As1 In5 N1 P3 (R3m) was studied in PBEsol, where its bulk modulus equals 69 GPa.

Fe1 Ta1 Ti1 (Imma) was studied in PBEsol, where its bulk modulus equals 201 GPa.

HfTi4C5 (I4/mmm) was studied in PET-MAD-S 1.6 (machine-learned potential), where its bulk modulus equals 233 GPa.

Au2 Cu1 La1 (Cmcm) was studied in PET-OMat-S (machine-learned potential), where its bulk modulus equals 79 GPa.